[PET-OMat-S (machine-learned potential)] Co in R-3m: minimum optical phonon frequency ω_min at the Γ point (imaginary modes negative) = 122.4 cm^-1
[r2SCAN] Ag2HgSnS4 in I-42m: minimum optical phonon frequency ω_min at the Γ point (imaginary modes negative) = 23.36 cm^-1
[r2SCAN] SrRu2S4O2 in C2, +1% biaxial strain in the (001) plane: minimum optical phonon frequency ω_min at the Γ point (imaginary modes negative) = 43.69 cm^-1
[PBEsol] CaMg₂Ga₂ in I4/mmm: minimum optical phonon frequency ω_min at the Γ point (imaginary modes negative) = 97.29 cm^-1
[r2SCAN] Sr₂AlAsO₆ in Fm-3m, +2% uniaxial deformation along [111]: minimum optical phonon frequency ω_min at the Γ point (imaginary modes negative) = 115.7 cm^-1, average ε_∞ = 3.819, zero-frequency electronic refractive index (directional average) = 1.954, refractive index difference n_e − n_o = 0.007
[r2SCAN] RbTlSe in R3m: minimum optical phonon frequency ω_min at the Γ point (imaginary modes negative) = 63.30 cm^-1, average ε_∞ = 5.340, zero-frequency electronic refractive index (directional average) = 2.311
[r²SCAN+D3(BJ)] ZrPtS4 in Cm: minimum optical phonon frequency ω_min at the Γ point (imaginary modes negative) = 75.00 cm^-1
[HSE06] Y₃NbO₇ in Cmcm: minimum optical phonon frequency ω_min at the Γ point (imaginary modes negative) = -102.7 cm^-1
[PBEsol] ScHfRuFe in F-43m: minimum optical phonon frequency ω_min at the Γ point (imaginary modes negative) = 167.0 cm^-1
[r2SCAN] ferroelectric LiNbO₃ in R3c, biaxially strained by -1% in the (11-20) plane: minimum optical phonon frequency ω_min at the Γ point (imaginary modes negative) = 156.3 cm^-1
[r2SCAN] hcp Ti, [11-20], [1-100] shear strain component = +1.5%: minimum optical phonon frequency ω_min at the Γ point (imaginary modes negative) = 145.7 cm^-1
[PBEsol] AgLaCuGa2 in I-4m2: minimum optical phonon frequency ω_min at the Γ point (imaginary modes negative) = 37.40 cm^-1
[rVV10] WReS3Te in P3m1, +2.25% shear strain between [0001] and [1-100]: minimum optical phonon frequency ω_min at the Γ point (imaginary modes negative) = 17.51 cm^-1
[LDA] Y2CBr2 in R-3m: minimum optical phonon frequency ω_min at the Γ point (imaginary modes negative) = 82.39 cm^-1
[r2SCAN] Ca₂Zn₂S₃Se in Pm: minimum optical phonon frequency ω_min at the Γ point (imaginary modes negative) = 45.17 cm^-1, average ε_∞ = 4.766, zero-frequency electronic refractive index (directional average) = 2.183
[PBEsol] TiAl3-type VPd₃, biaxially strained by -2% in the (001) plane: minimum optical phonon frequency ω_min at the Γ point (imaginary modes negative) = 150.9 cm^-1